Calculated properties

We ran HISS on BaCaPb4 (Pnma) (remark: doubtful: the cell and its end members may not have kept one structure) and found that its energy of mixing from BaPb2 and CaPb2 in the Pnma structure is 32.46 meV/atom.
When ordered Ba₀.₁₂₅Ca₀.₈₇₅Pb₂ (Pm) is calculated with HSE06 (remark: doubtful: the cell and its end members may not have kept one structure), the energy of mixing from BaPb2 and CaPb2 in the Pnma structure is 11.93 meV/atom.